Q: What does PET-OMat-S (machine-learned potential) give for PtRu2 in P-3m1 (at 20 GPa)?
A: The average volume per atom is 13.9 Å³ per atom.